First-principles data

According to r²SCAN, SrMg4Zn [Pmma, no. 51] has a permittivity at 633 nm (ε1) of -20 and a permittivity at 633 nm (ε2) of 21.
At the r²SCAN level, TiRhZn2 [Pmmn, no. 59] shows a permittivity at 633 nm (ε1) of -0.46 and a permittivity at 633 nm (ε2) of 20.
According to r²SCAN, LuTl3 [Pm-3m, no. 221] has a permittivity at 633 nm (ε1) of -22 and a permittivity at 633 nm (ε2) of 15.
At the r²SCAN level, GaNbS2 [P-6m2, no. 187] shows a permittivity at 633 nm (ε1) of 17 and a permittivity at 633 nm (ε2) of 15.
At the r²SCAN level, Sr3PtAl3Ge2 [P-62m, no. 189] shows a permittivity at 633 nm (ε1) of 4.0 and a permittivity at 633 nm (ε2) of 23.
According to r²SCAN+rVV10, Y6SnSe5 [C2/m, no. 12] has a permittivity at 633 nm (ε1) of 2.8 and a permittivity at 633 nm (ε2) of 4.4.
According to r²SCAN, YNiZn [P-62m, no. 189] has a permittivity at 633 nm (ε1) of -4.9 and a permittivity at 633 nm (ε2) of 17.
According to r²SCAN+rVV10, SrAg2BiSb [P4/nmm, no. 129] has a permittivity at 633 nm (ε1) of 11 and a permittivity at 633 nm (ε2) of 12.
According to r²SCAN, Y4Mg3Ir2 [P2/m, no. 10] has a permittivity at 633 nm (ε1) of -4.3 and a permittivity at 633 nm (ε2) of 17.
According to r²SCAN, W5RuPt4 [P4/mmm, no. 123] has a permittivity at 633 nm (ε1) of 1.3 and a permittivity at 633 nm (ε2) of 32.
At the r²SCAN level, LaNiIn [C2/m, no. 12] shows a permittivity at 633 nm (ε1) of 1.2 and a permittivity at 633 nm (ε2) of 19.
According to r²SCAN, Chevrel-phase DyMo6Se8 has a permittivity at 633 nm (ε1) of 21 and a permittivity at 633 nm (ε2) of 11.